IrCl(CO)* → IrCl* + CO* on Al/Ir-terminated IrAl(110); rev-vdW-DF2; Ir-C bond length in the transition state (breaking bond) 2.47 angstrom; magnitude of the TS imaginary frequency with the slab atoms held fixed 237 1/cm; net atomic Bader charges summed over the adsorbate in the transition state -1.51 e; zero-point energy correction to the forward activation energy -0.04 eV
Ir(c-CCHCHCHCH)* → Ir* + c-CCHCHCHCH* on Ir(111); rev-vdW-DF2; Ir-C bond length in the transition state (breaking bond) 2.85 angstrom; magnitude of the TS imaginary frequency with the slab atoms held fixed 51 1/cm; net atomic Bader charges summed over the adsorbate in the transition state -0.34 e; zero-point energy correction to the forward activation energy -0.03 eV
reaction Ir(cyclo[C(CHCH3)CHCHCHCH])* → Ir* + cyclo[C(CHCH3)CHCHCHCH]* on Si-terminated IrSi(011) (axes b < a < c); rev-vdW-DF2 (remark: the saddle is mainly another motion than the bond's breaking); Ir-C bond length in the transition state (breaking bond) 3.49 angstrom; magnitude of the TS imaginary frequency with the slab atoms held fixed 106 1/cm; net atomic Bader charges summed over the adsorbate in the transition state -1.81 e; zero-point energy correction to the forward activation energy -0.04 eV